DFT results

free-standing (101) slab of tetragonal (P42/nmc) HfO2 with 5 cation layers, Miller indices referred to a 3.6 × 3.6 × 5.2 Å cell, 5 H2O adsorbed per 45 Å² surface cell on each side by one-shot HSE06 on r2SCAN+rVV10 orbitals and geometries (remark: the same calculation in r2SCAN+rVV10 missed its lab check; it may have no barrier to the lower form; only metastable) => γ_surf (mean of both faces, relative to the crystal and free H2O at 0 K) -0.4 J/m^2, [E(slab + n H2O) − E(bare slab) − n E(H2O)]/n -0.915 eV
a free-standing (-101) film of 8 cation layers cut from monoclinic (P21/c) ZrO2, with 3 × (O replaced by 2 F) on each face per 35 Å² cell by LDA on r2SCAN+rVV10 geometries (remark: not checked against measurements) => γ_surf (mean of both faces, relative to the crystal and free HF and H2O at 0 K) -1.0 J/m^2, ΔE vs. bulk m-phase (P21/c) and free HF and H2O at 0 K -283.8 meV per cation, surface reaction energy for HF on the bare film, per O swapped for 2 F with H2O eliminated (negative if downhill) -1.873 eV, abs(E_vac(top face) − E_vac(bottom face)) 0.00 eV
a free-standing (010) film of 6 cation layers cut from non-polar orthorhombic (Pbcn) Hf0.5Zr0.5O2, indexed on a 4.9 × 5.7 × 5.2 Å cell, Hf and Zr in alternate planes, with 1 H2O taken up on each face per 26 Å² cell by r2SCAN+rVV10 (remark: this method missed its lab check; it may have no barrier to the lower form; only metastable) => γ_surf (mean of both faces, relative to the crystal and free H2O at 0 K) 0.8 J/m^2, [E(slab + n H2O) − E(bare slab) − n E(H2O)]/n -1.406 eV